Calculated properties

Al(C2H5)2(acac) adsorbed on Al/Rh-terminated RhAl(110), acac: acetylacetonate by rev-vdW-DF2 -> change in zero-point energy upon adsorption -0.04 eV, sum of net atomic Bader charges over the adsorbate -1.19 e, adsorption-induced work function change at a coverage of one adsorbate per 1.77 nm² -0.46 eV, upper end of the adsorbate's harmonic vibrational spectrum 3033 1/cm
vacuum-separated ZrO$_2$ (011) slab containing 8 cation layers and constructed from the monoclinic structure (space group P21/c), 3 substitutional (NH)_O per 38 Å² of each surface by one-shot HSE06 on r2SCAN+rVV10 orbitals and geometries (remark: not checked against measurements) -> specific surface energy (mean of both faces, relative to the crystal and free NH3 and H2O at 0 K) 2.67 J m⁻², ΔE vs. bulk m-phase (P21/c) and free NH$_3$ and H$_2$O at 0 K 789.2 meV per cation, energy per O-to-NH exchange on the clean film by reaction with NH$_3$ and loss of H$_2$O (products minus reactants) 0.932 eV
the first intermediate in the aqueous cleavage of the Si-Si bond of Si(OH)3-SiH3 (a cluster model of silicon) by OH⁻, no further explicit waters, etchant at 1 mol/L, associative path; at this point: adduct by ωB97M-V/SMD//B3LYP-D4 -> Wiberg bond order (WBO) of the silicon–silicon bond to the leaving group 0.83, IAO partial charge of the central Si 1.56 e, IAO-derived partial atomic charge on the Si being displaced 0.21 e
single Cd adatom on a free-standing pristine 1H-TaS$_2$ monolayer by rev-vdW-DF2 (remark: not checked against measurements) -> out-of-plane migration barrier through the layer from the landing site 4.31 eV
cubic diamond (carbon), Fe$_{\mathrm{i}}$ diffusion, path: the lowest for long-range travel, charge +1 by DFT-HSE06 (remark: the same calculation in r2SCAN missed its lab check) -> lowest principal value of the migration dipole tensor, P$_{saddle}$ − ⟨P$_{ground}$⟩ with the ground state averaged over its orientations (positive when it dilates the lattice) -11.6 eV, intermediate principal value of the saddle-point elastic dipole tensor relative to the orientation-averaged ground state (positive = expansive) 5.8 eV, largest principal value of the saddle-point elastic dipole tensor relative to the orientationally averaged ground-state dipole tensor (positive for lattice expansion) 19.2 eV
vanadium on B's site in free-standing monolayer h-BN by DFT-HSE06 (remark: the conduction band edge is a weakly bound state; such values missed their lab check) -> (+/0) CTL below the CBM 4.75 eV, (0/-) CTL below the CBM 1.45 eV
(110)-oriented rutile SnO$_2$ with a bare surface, ligand transfer O* + Hacac → O-H* + acac*, which hands acac to a top Sn atom (originally bonded to 5 O), surface unit cell of 1.29 nm² by HSE06-D3(BJ)//r2SCAN+rVV10 (remark: not checked against measurements; sensitive to the slab's thickness) -> adsorption energy of the reactant in the initial state, negative when bound -2.09 eV, reaction energy from the separated reactants to the product -3.16 eV
Si dangling bond (backed by one Ge, one O and one Si) near the interface of HfO$_2$/SiO$_2$ on Si$_{0.5}$Ge$_{0.5}$(001) strained to Si, 0.7 Å into the Si0.5Ge0.5 from interface 1, the upper (001) face of Si0.5Ge0.5 against SiO2, total charge 0, reaction: Si• + H2 → Si-H + H by RPBE + transition-state theory with a kT/h prefactor (remark: one path at one site in one model; the released atom ends up bonded, not free; the same calculation in HSE06 missed its lab check) -> log10 of the ZPE-corrected forward rate constant in s⁻¹ at 125 °C 3.8, log10 of the ZPE-corrected forward rate constant in s⁻¹ at 400 °C 7.8
S at the asymmetric 60° grain boundary (-9 3 4)/(-5 -1 20) in C11b MoSi2, minimum-energy arrangement found, solute density 3.32 atoms nm⁻² by RPBE (remark: not checked against measurements; the solute changed the boundary's structure; a lower structure may exist) -> ⟨E$_{seg}$⟩ per solute atom (from its most stable bulk MoSi$_2$ site, negative if bound) -6.30 eV
gas-phase reaction SeH(tBu) → SeH2 + Me2C=CH2 by transition-state theory on ωB97M-V//PBE0-D3(BJ) (remark: not checked against measurements; the program warned about an electronic state) -> log10 k$_{uni}$ (s⁻¹) in the high-pressure limit at 200 °C -11.7, log10 k$_{uni}$ (s⁻¹) in the high-pressure limit at 300 °C -7.2, log10 k$_{uni}$ (s⁻¹) in the high-pressure limit at 400 °C -4.0
sinoite (disilicon dinitride oxide), Zn$_{\mathrm{Si}}$, most stable geometry for each charge state by DFT-HSE06 (remark: the supercell may bias an open shell's anisotropy; not checked against measurements) -> lowest eigenvalue of the elastic dipole tensor in charge state -1, with the Fermi level at the VBM (positive for lattice expansion) 5.6 eV, middle of the three eigenvalues of the elastic dipole P, charge state q = -1, Fermi level pinned at the VBM, P > 0 for expansion 12.7 eV, most positive principal value of the elastic dipole tensor for charge state -1, Fermi level pinned at the VBM (positive for an expansive defect) 14.3 eV
Be-doped polar orthorhombic ZrO$_2$ (Pca2₁) with Be on 3.12% of cation sites and charge-compensating vacancies on 1.56% of O sites, σ = 0, Zr$_{31}$BeO$_{63}$ SQS (one configuration), homogeneous P reversal through Pbcm, O anions traversing the metal planes by DFT-PBEsol (remark: the same calculation in r2SCAN+rVV10 missed its lab check; real films switch at far lower fields) -> intrinsic coercive field from the maximum slope of the switching path, forward 22.6 MV/cm, E$_c$ (intrinsic, max. path slope, backward) 13.1 MV/cm
β-Si$_3$N$_4$(0001) slab covered with 6.0 Cl/nm² and 6.0 NH/nm², etch step (*N)2(*NH)SiCl + HF(g) → (*N)2(*NH)SiF + HCl(g) (HF replacing Cl), 1.50 nm² supercell by HSE06-D3(BJ)//r2SCAN+rVV10 with a ωB97M-V cluster correction (remark: not checked against measurements) -> energy of adsorption before reaction (negative = favourable) -0.15 eV, ΣE(isolated products) − ΣE(isolated reactants) -0.53 eV, relative energy of the adsorbed product state (separated reactants = 0) -0.76 eV, energy required to desorb the volatile reaction product 0.23 eV
amorphous oxide with a metal composition of In:Ga:Zn = 5:1:6, O atom (neighbours Zn at 2.00 Å (which has 5 O), In at 2.16 Å (6 O), In at 2.20 Å (6 O), In at 2.21 Å (6 O); 3.61 Å from the defect) at an O vacancy holding one H (charge -1; as H on metal; the missing O was bonded to 4 In; nearest metals In at 1.7 Å, In at 2.2 Å, In at 2.3 Å, In at 2.6 Å and In at 3.7 Å) by HSE06 on r2SCAN geometries (remark: such values missed their lab check; a learned potential made the glass; it may ionize in a larger cell; metals trap two of the electrons, and in HSE06 such forms are almost never as stable as charge +1) -> electric quadrupole coupling constant C_Q of the O-17 nucleus 2.64 MHz, quadrupole asymmetry parameter η 0.06
gas-phase dissociative electron attachment e⁻ + SnH(OMe)2 → Sn(OMe)2⁻ + H by CCSD(T)//ωB97X-D3(BJ) (remark: not checked against measurements) -> reaction threshold energy from thermochemistry at 0 K 0.19 eV
β-gallium oxide [#12], Ge$_{\mathrm{Ga}}$, Wyckoff position 4i, 4-fold coordinated by O at 1.85 Å on average, chemical potentials chosen to minimize the formation energy, μ_Ge = 0 eV and μ_Ga = -1.13 eV referenced to the elements by r2SCAN with HSE06 band edges + a hydrogenic model with r2SCAN's band mass (remark: not checked against measurements) -> formation energy in the 0 charge state with the Fermi level at the valence band maximum 1.04 eV
polar orthorhombic (Pca21) Hf0.5Zr0.5O2 with Ge on 6.25% of the cation sites, (001) film at -1% biaxial strain, one quasi-random Hf15Zr15Ge2O64 cell, uniform polarization reversal through the tetragonal structure by DFT-r2SCAN (remark: not checked against measurements) -> barrier height for polarization switching 37.5 meV per formula unit, energy of the polarization-reversed state with respect to the starting state, for a fixed dopant arrangement 10.4 meV per formula unit, ferroelectric polarization P$_s$ along c, half of the total reversal 2P_s 46.4 μC/cm2
gas-phase reaction Ru(cymene) + Si(OH)(NH2)3 → RuH(OSi(NH2)3)(cymene), second reactant: a molecular model of a silanol on nitride; surface modeled: silicon nitride; cymene: p-cymene by ωB97M-V//ωB97X-D3(BJ) (ωB97X-V for some structures) (remark: another of the model's groups binds in the highest saddle, which may lie too low) -> Eckart tunneling correction factor for the highest transition state on the singlet pathway at 100 °C 1, Eckart tunneling correction factor for the highest transition state on the singlet pathway at 200 °C 1, Eckart tunneling correction factor for the highest transition state on the singlet pathway at 300 °C 1, Eckart tunneling correction factor for the highest transition state on the singlet pathway at 400 °C 1
Ir(111), with a quarter layer of O in fcc hollows (2×2), after adsorbing 11.8 Cl per nm², reaction HCl(g) → Cl(surface) + 1/2 H2(g), surface unit cell of 1.02 nm² by rev-vdW-DF2//r2SCAN+rVV10 (remark: r2SCAN+rVV10 missed its lab check; a rebuilt layer, which a real surface needn't reach; r2SCAN+rVV10's magnetism here may be an artefact) -> average reaction energy from zero to this coverage -0.12 eV
Ga dangling bond back-bonded to three N atoms near the interface of SiO$_2$ on the polar faces of GaN, 0.7 Å into the GaN from interface 1, the Ga face, (0001), of GaN against SiO2, total charge 0, reaction: Ga• + H2O → Ga-OH + H by r2SCAN+rVV10 + transition-state theory with a kT/h prefactor (remark: one path at one site in one model; the released atom ends up bonded, not free; may include a change elsewhere in the stack; not checked against measurements) -> log10 of the ZPE-corrected forward rate constant in s⁻¹ at 125 °C -3.5, log10 of the ZPE-corrected forward rate constant in s⁻¹ at 400 °C 3.4
InGaZnO4 [P2/m], interstitial N, with its cations ordered, net spin 1 μB at charge +2 and 2 μB at charge +1, in a metastable form at charge +2 by DD-r2SCAN (remark: one charge is never the lowest (negative U); from an extrapolated curve; such barriers missed their lab check, and real ones can be far lower) -> Marcus barrier height for electron trapping at the defect with charge +2 0.20 eV, ΔE$_b$ for hole capture, q = +1 (classical, from potential energy curves along the configuration coordinate) 0.07 eV, Marcus barrier for hole capture in charge state +1 0.07 eV
interstitial N at the metastable form of the coincidence interface of NiAl(110) with N-terminated wurtzite AlN(000-1), Γ = 1/0.93 atoms/nm², 8:11 interface supercell, twisted by 12.4°, AlN lattice strained 3.7% and -2.7% by RPBE (remark: not checked against measurements; an idealized interface, with no sites tried inside the AlN; the clean interface may be only metastable) -> minimum segregation energy over all sites, referenced to an interstitial site in bulk NiAl (negative = attractive) -1.51 eV
nickel monoaluminide [#221], freestanding 0.74 nm (111) film, 9 atomic layers thick, Al-terminated top and bottom, top side covered with 7.1 ordered F adatoms per nm², current in the [10-1] direction at 300 K, site-projected within atomic spheres by DFT-r2SCAN -> layer-resolved ballistic conductance fraction (layer 6 from the top, Ni plane) 25.9 %, layer-resolved ballistic conductance fraction (layer 7 from the top, Al plane) 2.6 %, layer-resolved ballistic conductance fraction (layer 8 from the top, Ni plane) 19.2 %, layer-resolved ballistic conductance fraction (layer 9 from the top, Al plane) 3.9 %
amorphous HfO2 with 6.7 OH per nm², reaction O-H* + MoO2Cl2 → O-MoO2Cl* + HCl at a full inhibitor layer of butylphosphonic acid (bound by BuPO3H2 + OH* → PC4H10O3* + H2O; 3.3 per nm²), 1.19 nm² cell by r2SCAN+rVV10 (remark: one patch of a glass that a learned potential made) -> net Bader charge of the reacting O atom at the TS -1.24 e, net Bader charge of the reacting H atom at the TS 0.36 e, net Bader charge of the reacting Mo atom at the TS 2.63 e, net Bader charge of the reacting Cl atom at the TS -0.35 e